| Compound | Symmetry | Theory | Result |
|---|---|---|---|
| Rb2Cd3Cl8 | C2/m | r2SCAN+rVV10 | average Bader charge of Rb 0.88 e; average Bader charge of Cd 1.23 e; average Bader charge of Cl -0.68 e |
| rubidium thallium mercury bromide RbTlHg<sub>2</sub>Br<sub>6</sub> | C2/c | r2SCAN+rVV10 | E above hull 57 meV atom⁻¹; cohesive energy E<sub>c</sub> 2.24 eV per atom; density 5.54 g cm⁻³; formation enthalpy with spin-orbit coupling -0.864 eV per atom |
| bismuth cobalt rhodium oxide BiCoRhO<sub>6</sub> | P312 | r2SCAN+U | EFG tensor eigenvalue V<sub>zz</sub> for Bi -10.2 ×10²¹ V/m²; asymmetry parameter of the electric field gradient at Bi 0.00; modulus of the bismuth nuclear quadrupole coupling e²Qq/h 104 MHz; highest nuclear quadrupole resonance frequency of bismuth 17.3 MHz; EFG tensor eigenvalue V<sub>zz</sub> for Co 0.12 ×10²¹ V/m²; asymmetry parameter of the electric field gradient at Co 0.00 |
| calcium iridium indium germanide Ca<sub>2</sub>Ir<sub>2</sub>In<sub>3</sub>Ge | Cm | r2SCAN | ħω_p (intraband, unscreened) 4.20 eV; smallest principal Drude plasma energy ħω_p 2.93 eV; lowest volume plasmon energy E<sub>p</sub> 12.97 eV; quasi-static Q<sub>LSPR</sub> (−ε<sub>1</sub>/ε<sub>2</sub>) at 633 nm 0.23; absorptance averaged over the solar spectrum in the opaque limit 43 %; light transmittance τ<sub>v</sub> of a 10 nm layer 35 % |